DFT results

Calculations on HfSi2C3 (P3m1) with LDA (remark: doubtful: it includes the strain energy of another functional's geometry) yield a formation energy from the elements of -0.12 eV/atom.